Within PBEsol, Sr2NiTeO6 (space group Immm) (spins parallel) is found to have a lattice constant a of 5.578 Å, a cell parameter along the b axis of 5.578 Å, a lattice parameter c of 7.888 Å, a calculated density of 6.192 g/cm^3 and a mean nearest-neighbor separation of 2.111 Å. Experimentally, Sr2NiTeO6 (monoclinic distorted perovskite, C2/m) has a density of 6.15 g/cm³ (X-ray density, X-ray diffraction).

Within PBEsol, hexagonal WSi2 (space group P6222) (+1% uniaxial strain along [0001]) is found to have a median photon energy of the optical transitions of 3.068 eV, an E_strained − E_unstrained of 1.409 meV/atom and a uniaxial stress (tension positive) of 3.406 GPa.

ZrNi7 (space group P-6m2) was studied in EAM (force field), where its lowest Γ-point phonon frequency excluding acoustic modes (imaginary reported as negative) equals 105.3 cm^-1.

Ag2SnCl6 (space group R-3) was studied in r²SCAN+D3(BJ), where its ΔEf equals -0.96 eV/atom.

MgIn2N (space group P63/mmc) was studied in SevenNet-0 (machine-learned potential), where its volume equals 19.9 A^3/atom.

Within r2SCAN, SiC2N4 (space group Pn-3m) (+2.4% biaxial strain in the (111) plane) is found to have a volume of 19.9 A^3/atom.

Within LDA, MnAu3Ga (space group P21/m) (spins ferromagnetic) (remark: doubtful: it includes the strain energy of another functional's geometry) is found to have a ΔEf of -0.03 eV/atom.

Within r2SCAN, Hf2GeSiO8 (space group P2/m) (on the lattice of Hf2SnSiO8) is found to have a mean nearest-neighbor separation of 1.931 Å and an average distance from the Ge site to its 6 nearest neighbors of 1.972 Å.

Ga7NP3As3 (space group R3m) was studied in MACE-MPA-0 (machine-learned potential), where its second-order elastic constant C44 equals 32.07 GPa, its VRH Poisson's ratio equals 0.312, its empirically predicted hardness HV equals 4.868 GPa, its longitudinal wave velocity of the polycrystalline aggregate equals 5.019 km/s, its S-wave velocity of the polycrystalline material equals 2.623 km/s and its θD from the mean sound velocity equals 317.9 K.

Within TM, In2BAs3 (space group I4/mmm) is found to have a calculated Eg of 0.00 eV.

FeCl2F6 (space group R-3) (on the lattice of OsCl2F6) was studied in PBEsol+DMFT, where its largest paramagnetic-state d-shell local moment at long times equals 2.960 μB and its highest instantaneous on-site magnetic moment of the d electrons equals 3.179 μB.

Within r2SCAN, MgRuPtIn (space group P4/mmm) is found to have a volume of 16.2 A^3/atom.

Within vdW-DF-cx, Ti4ZnRh (space group P4/nmm) is found to have a density of states within about 0.4 eV of the Fermi energy of 0.745 states/eV per atom.

Within r2SCAN, Rb3CrTe4 (space group I-43m) (remark: doubtful: it includes the strain energy of another functional's geometry) is found to have a ΔEf of -0.73 eV/atom.

Within PBEsol, Ta3Ni (space group Pm-3n) (remark: without LO-TO splitting) is found to have an ω_max(Γ) of 271 cm^-1.

Ca3CoO (space group Pm-3m) (spins parallel) was studied in HSE06, where its maximum site-projected spin moment equals 1.925 μB.